GaAl4P4As [Cm] by HSE06 → heat of formation -0.67 eV per atom